Simulation summary

We ran DD-PBE0 on HSE06 geometries on a lithium substitutional on aluminum adjacent to a carbon substitutional on nitrogen in wurtzite aluminum nitride (P6<sub>3</sub>mc) (charge 0, spin 1/2, about Cs symmetry, nucleus: N with 4 Al at 1.88 to 1.92 Å, 3.3 Å from the atom with the most spin, mean of 2 alike) (remark: this charge is never the stable one) and found that its isotropic ¹⁴N hyperfine coupling a is 4.23 MHz, its axial ¹⁴N hyperfine coupling b (A∥ = a + 2b) is 1.84 MHz and its net spin on the atom (in its Voronoi cell) is 0.032 electrons. We ran PBEsol on HSE06 geometries on Be on B's site next to a vacancy of N in BN (F-43m) (charge -1, spin 1/2, about Cs symmetry, nucleus: N with 3 B at 1.52 to 1.53 Å and 1 Be at 1.70 Å, 4.06 Å from the atom with the most spin) and found that its isotropic ¹⁴N hyperfine coupling a is 2.95 MHz, its axial ¹⁴N hyperfine coupling b (A∥ = a + 2b) is 0.77 MHz, its quadrupole coupling eQVzz/h of ¹⁴N is -1.74 MHz and its net spin on the atom (in its Voronoi cell) is 0.012 electrons. When a scandium substitutional on gallium adjacent to an iron substitutional on gallium in hexagonal gallium nitride (charge 0, spin 5/2, about C1 symmetry, nucleus: N with 3 Ga at 1.94 to 1.95 Å and 1 Fe at 1.97 Å, 1.97 Å from the atom with the most spin, mean of 2 alike) is calculated with DD-PBE0 on HSE06 geometries, the isotropic ¹⁴N hyperfine coupling a is 4.79 MHz, the axial ¹⁴N hyperfine coupling b (A∥ = a + 2b) is 0.96 MHz, the quadrupole coupling eQVzz/h of ¹⁴N is -0.74 MHz and the net spin on the atom (in its Voronoi cell) is 0.168 electrons.